First-principles data

Formula, Symmetry, Functional, Mean distance from F to its 2 nearest neighbours [Å]
orthorhombic Br3FI4, Imm2, r2SCAN+D3(BJ), 2.230